crystal	system	theory	remark	²H quadrupole coupling constant C_Q [MHz]	electric-field-gradient (EFG) asymmetry η
a-In-Zn-O (cation ratio In:Zn = 2:1)	H atom (of a hydroxyl; nearest O at 0.986 and 1.67 Å; its O has Zn at 1.93 Å (which has 4 O), Zn at 2.19 Å (5 O), In at 2.44 Å (6 O)) at interstitial H (charge -1; as a hydroxyl; nearest metals Zn at 2.5 Å, Zn at 2.6 Å, In at 2.7 Å, In at 2.8 Å and In at 2.9 Å)	HSE06 on r²SCAN geometries	such values missed their lab check, which had only other elements; a learned potential made the glass; metals trap two of the electrons, and in HSE06 such forms are almost never as stable as charge +1; includes a lasting rearrangement of the glass	0.223	0.04
a-In-Ga-O (cation ratio In:Ga = 1:2)	H atom (neighbours Ga at 1.63 Å (which has 4 O), Ga at 1.95 Å (5 O); nearest O at 2.44 and 2.44 Å) at interstitial H (charge -1; as H on metal; nearest metals Ga at 1.6 Å, Ga at 2.0 Å, Ga at 2.9 Å, Ga at 3.0 Å and In at 3.1 Å)	HSE06 on r²SCAN geometries	such values missed their lab check, which had only other elements; a learned potential made the glass; usually not the lowest form at this charge	0.070	0.18
amorphous indium gallium zinc oxide with an atomic ratio of In:Ga:Zn = 4:1:1	H atom (of a hydroxyl; nearest O at 0.991 and 1.85 Å; its O has In at 2.14 Å (which has 5 O), In at 2.30 Å (5 O), In at 2.34 Å (5 O)) at an O vacancy holding two H (charge +2; as one H on metal and a hydroxyl; the missing O was bonded to 4 In; nearest metals In at 2.1 Å, In at 2.3 Å, In at 2.5 Å, In at 2.6 Å and Ga at 3.3 Å)	HSE06 on r²SCAN geometries	such values missed their lab check, which had only other elements; a learned potential made the glass	0.219	0.06
a-Ga-Zn-O (cation ratio Ga:Zn = 1:5)	H atom (neighbours Zn at 1.70 Å (which has 3 O), Zn at 1.71 Å (3 O); nearest O at 2.88 and 2.88 Å) at an O vacancy holding two H (charge 0; as two H on metals; the missing O was bonded to 1 Ga and 3 Zn; nearest metals Ga at 1.8 Å, Zn at 2.0 Å, Zn at 2.7 Å, Zn at 2.8 Å and Zn at 3.1 Å)	HSE06 on r²SCAN geometries	such values missed their lab check, which had only other elements; a learned potential made the glass	0.053	0.51
amorphous In-Ga-Zn oxide (In:Ga:Zn = 3:2:1)	H atom (neighbours Ga at 1.57 Å (which has 3 O), In at 2.15 Å (5 O); nearest O at 2.62 and 2.65 Å) at an O vacancy holding one H (charge -1; as H on metal; the missing O was bonded to 1 In and 2 Ga; nearest metals Ga at 1.8 Å, In at 2.4 Å, Ga at 2.8 Å, In at 3.4 Å and Ga at 3.5 Å)	HSE06 on r²SCAN geometries	such values missed their lab check, which had only other elements; a learned potential made the glass; it may ionize in a larger cell; metals trap two of the electrons, and in HSE06 such forms are almost never as stable as charge +1	0.079	0.20